DFT results

* CoNiAsP [P3m1], superlattice with a 1 + 1 repeat: GGA-PBE density 7.026 g cm⁻³, mean nearest-neighbour distance 2.346 Å, length of lattice vector a 3.495 Å, c-axis lattice parameter 4.995 Å, average distance from As to its 6 nearest neighbors 2.400 Å, average distance from P to its 6 nearest neighbors 2.347 Å
* CsRbSnCl6 [F-43m], superlattice with a 1 + 1 repeat: HSE03 theoretical band-gap energy 3.64 eV
* Au2Cu2In3Sn [Pmm2]: GGA-PBE density of electronic states g(E) within roughly 0.4 eV on either side of the Fermi level 0.338 states/eV per atom
* SnSe2, two-dimensional crystal, two monolayers in the same orientation, selenium above tin: PBE+D3(BJ) CBM depth below vacuum 5.46 eV
* Sb2Se3, sheet, two layers, turned 180°, Se over a deeper Se: optB88-vdW CBM depth below vacuum 5.15 eV
* SnSb2Te4, two-dimensional crystal, parallel-stacked bilayer with Te directly above non-interfacial Te: r2SCAN meta-GGA CBM depth below vacuum 4.24 eV
* InTe, sheet, two layers, turned 180°, Te over Te: PBE+D3(BJ) theoretical direct band gap 1.308 eV
* AlGaPAs [Pmm2], superlattice with a 3 + 3 repeat: DFT-LDA orientationally averaged effective hole mass (harmonic average) 0.221 mₑ
* Ga2SeS, two-dimensional crystal: DFT-LDA heat of formation -0.60 eV/atom
* CdMgZn2S4 [P-42m]: PET-MAD-S 1.6 (machine-learned potential) atomic volume 21.7 A^3/atom
* Ti4CN [I-4m2]: AM05 atomic volume 12.7 A^3/atom
* BaSrMn2O6 [P-6m2], superlattice with a 1 + 1 repeat: HSE06 hybrid DFT largest local spin magnetic moment μ_spin 2.933 Bohr magnetons
* cubic perovskite MgRbF3: PET-MAD-S 1.6+D3(BJ) (machine-learned potential) atomic volume 13.2 A^3/atom
* PdBrCl [P2/c], 2 + 2 superlattice: rev-vdW-DF2 heat of formation -0.53 eV/atom
* TiSeTe, two-dimensional crystal: DFT-LDA (remark: doubtful: it includes the strain energy of another functional's geometry) heat of formation -0.87 eV/atom
* Ti2Mo2CN [Imm2]: r2SCAN meta-GGA density of electronic states g(E) within roughly 0.4 eV on either side of the Fermi level 0.681 states/eV per atom